Simulation summary

Q: What does r²SCAN give for the (11-20) surface of BaSbAsO6 (P312) (7.7 Å film)?
A: The ionization energy is 7.16 eV.

Q: What does GGA-PBEsol give for FeAsO₄ (No. 31) (remark: not the ground state)?
A: The lowest optical phonon at the zone centre (negative if imaginary) is 104.5 cm⁻¹.